DFT results

At the r²SCAN level, AcPuO5H [No. 15] shows an electron effective mass of 7.70 m₀. According to r²SCAN, MnPd4Sb [No. 12] has a magnetic moment of 0.73 μB per atom. According to r²SCAN+U, RbNiSbF6 [No. 143] has an electron effective mass of 7.80 m₀. According to r²SCAN, Sc4Ru2RhGa [No. 166] has an unscreened free-electron (Drude) plasma energy of 4.16 eV, a lowest plasmon frequency of 13.30 eV, a Q_LSP (−ε′/ε″) at 633 nm of 0.18, a solar energy absorption of an opaque layer of 42 %, a T_lum (film thickness 10 nm) of 36 % and a hyperbolic spectral bandwidth Δ(ħω) of 0.00 eV. At the r²SCAN level, Mn5Co4Ru [No. 123] shows a reflectivity at 450 nm of 55 %, a reflectivity at 550 nm of 50 %, a reflectivity at 633 nm of 46 % and a reflectivity at 650 nm of 46 %. According to r²SCAN+rVV10 shifted to the HSE06 gap, Na2PmPuTe4 [P2/m] has a refractive index approximately perpendicular to (001) at a wavelength of 589 nm of 2.65, a refractive index at 589 nm for light polarized along b of 2.94 and a RI at 589 nm (vibration direction 5° from a) of 3.13. At the r²SCAN level, Mg4FeRh5 [No. 123] shows a Fe 3d partial density of states at the Fermi level per eV per Fe atom of 0.14 and a Rh 4d partial density of states at the Fermi level per eV per Rh atom of 0.42. According to r²SCAN, BaCa2ZnO4 [No. 63] has a second-order elastic constant C44 of 39.4 GPa, a second-order elastic constant C55 of 58.8 GPa and a second-order elastic constant C66 of 60.9 GPa.